DFT results

the hexagonal Laves phase YOs2(10-10) surface (13.6 Å thick film) was studied in vdW-DF (remark: doubtful: it includes the strain energy of another functional's geometry), where its surface energy equals 2.15 J/m².

orthorhombic In2PBr (#31) was studied in PBE+D3(BJ), where its electron effective mass equals 0.30 mₑ.

Within DFT (PBEsol), the rhombohedral ordered In0.5Ga0.5P0.5Sb0.5(11-20) surface (#160) (8.6 Å thick film) is found to have a theoretical min. direct gap of 0.888 eV.

Within GLLB-SC, monoclinic ordered Hf0.5Zr0.5S2 (#10) is found to have a theoretical VBM–CBM gap of 1.66 eV.

Within DFT (PBE), cubic ordered Mg0.5Zn0.5Sc2Se4 (#216) (remark: doubtful: it includes the strain energy of another functional's geometry) is found to have a mixing enthalpy with respect to I41/amd MgSc2Se4 and I41/amd ZnSc2Se4 of 1.366 meV/atom.

Co replacing Ir in C15 YIr2 (1 out of 16) was studied in DFT (PBEsol), where its electronic density of states near the Fermi level (within about 0.4 eV) equals 0.770 states/eV per atom.

Within DFT-LDA, the tetragonal TaMoN(100) surface (#129) (6.2 Å thick film) is found to have an electronic density of states near the Fermi level (within about 0.2 eV) of 0.698 states/eV per atom.

Neutral H in an interstitial position in monoclinic Sn2Ge5Si5 (#6) (relative to the pure elements, supercell of 24 atoms) was studied in DFT (PBEsol) (remark: doubtful), where its energy of formation equals 1.17 eV.

the rhombohedral ordered Sn0.5Ge0.25Si0.25(11-20) surface (#160) (H-capped slab of thickness 6.4 Å) was studied in HSE06 hybrid DFT, where its theoretical VBM–CBM gap equals 1.84 eV.

trigonal TaNbC (#156) was studied in SCAN, where its electronic density of states near the Fermi level (within about 0.4 eV) equals 0.302 states/eV per atom.

the D019 NbCo3(0001) surface (4.1 Å thick film) was studied in DFT (PBEsol), where its electronic density of states near the Fermi level (within about 0.2 eV) equals 1.962 states/eV per atom.

Within DFT (PBE), Al replacing Ga in rhombohedral ordered Sc0.5Ga0.5N (#166) (1 out of 7) is found to have a lattice constant a of 3.130 angstrom, a length of lattice vector c of 14.93 angstrom, a mean dopant–neighbour distance over the 6 closest atoms of 2.121 angstrom and a relative variation of the volume per atom of -0.866 %.